First-principles data

Zr4NbC4 (I4/m), (001) surface, 9.3 Å film by r²SCAN+SOC (remark: doubtful: it includes the strain energy of another functional's geometry) -> surface formation energy 1.71 J m-2
Au1 Cu1 Ga2 La1 (P4/nmm, tetragonal), (110) facet, 4.3 Å thick layer by SOGGA -> electronic density of states near the Fermi level (within about 0.2 eV) 0.797 states/eV per atom